ZrSi₂Ge₃ (space group I4̄m2) | GGA-PBEsol | crystallographic density Dx 4.307 g/cm^3 | nearest-neighbor distance averaged over all atoms 2.443 Å | unit-cell parameter a 3.934 Å | unit cell dimension c 18.20 Å | ⟨dNN⟩ (Zr site, 4-fold coordination) 2.654 Å
Hf₅CO₄ (space group R3̄m) | GGA-PBEsol | crystallographic density Dx 13.81 g/cm^3 | nearest-neighbor distance averaged over all atoms 2.241 Å | unit-cell parameter a 3.254 Å | unit cell dimension c 38.11 Å | ⟨dNN⟩ (O site, 6-fold coordination) 2.277 Å
MnCoPd3Pt3 (space group P-4m2) | GGA-PBEsol | crystallographic density Dx 14.87 g/cm^3 | nearest-neighbor distance averaged over all atoms 2.705 Å | unit-cell parameter a 3.836 Å | unit cell dimension c 7.727 Å | ⟨dNN⟩ (Pt site, 12-fold coordination) 2.715 Å
ScTaC₂ (space group P4/mmm) | GGA-PBEsol | crystallographic density Dx 9.193 g/cm^3 | nearest-neighbor distance averaged over all atoms 2.229 Å